Simulation summary

Within r2SCAN with HSE06 band edges, K on Ba's site in Ba2BiTaO6 [C2/m] (in the growth that favours it most) (remark: The perfect crystal gains by a distortion that a defect or a carrier set off in another calculation, so it is probably unstable at 0 K, and these numbers are for the undistorted form) is found to have a formation energy with Fermi level at valence band top (charge -1) of 0.89 eV.

A substitutional lanthanum impurity at the mercury site in HgS₂Zn [Cm] (crystallographic site 2a located at 0.24, 0, 0.73) was studied in HSE06 hybrid DFT, where its transition level above valence band (+1/0) equals 1.52 eV and its transition level below conduction band (+1/0) equals 0.00 eV.

Cl on O's site in Ba2WO3F4 [Cc] (site 4a at 0.06 0.41 0.18) was studied in r2SCAN with HSE06 band edges, where its zero phonon line (hole capture at charge 0) equals 3.75 eV, its relaxation energy (hole capture at charge 0) equals 1.09 eV, its mean phonon energy (hole capture at charge 0) equals 83 meV, its lower bound on the Huang Rhys factor (hole capture at charge 0) equals 13.2, its classical barrier to nonradiative capture (hole capture at charge 0) equals 1.62 eV and its emission peak if radiative (hole capture at charge 0) equals 2.66 eV.

A hole trapped by its own lattice distortion in stannite-type Cu₂GeHgS₄ was studied in r2SCAN meta-GGA (remark: no self-trapped carrier was found), where its trapping energy equals 0.00 eV.

Within r2SCAN meta-GGA, a (001) slab of PRu₂SiSr [I4mm] (a half layer of Sr termination above P) is found to have a work function of 1.24 eV.

Antisite cadmium on the tin sublattice in stannite Ag₂CdS₄Sn (in the growth limit that most favours this defect) was studied in r2SCAN+rVV10 with HSE06 band edges, where its formation energy with Fermi level at valence band top (charge +2) equals 2.76 eV, its formation energy with Fermi level at valence band top (charge 0) equals 1.99 eV, its formation energy with Fermi level at valence band top (charge -1) equals 2.52 eV and its formation energy with Fermi level at valence band top (charge -2) equals 3.09 eV.

Within r2SCAN with HSE06 band edges, V on Zn's site in CdZnS2 [Pmc21] is found to have a transition level above valence band (+2/+1) of 0.21 eV, a transition level below conduction band (+2/+1) of 2.41 eV, a transition level above valence band (+1/0) of 1.91 eV and a transition level below conduction band (+1/0) of 0.71 eV.

Within HSE06 hybrid DFT, antisite sodium on the gallium sublattice in Ga₂GeNa₂O₆ [C2/m] (remark: further charges may be stable) is found to have a transition level above valence band (-1/-2) of 1.62 eV and a transition level below conduction band (-1/-2) of 3.53 eV.